Simulation summary

1. half-Heusler YPdBi (F4̄3m, No. 216): DFT-r2SCAN relative energy of the ZrBeSi-type form 195 meV per atom
2. orthorhombic MgAl₂GeN₄ (Pmn2₁, No. 31): DFT-r2SCAN energy of formation -1.18 eV per atom
3. monoclinic Ca₅P₈ (C2/m, No. 12): DFT-r2SCAN energy of formation -1.08 eV per atom
4. orthorhombic perovskite NaUO₃: DFT-HSE06 calculated least direct gap 3.77 eV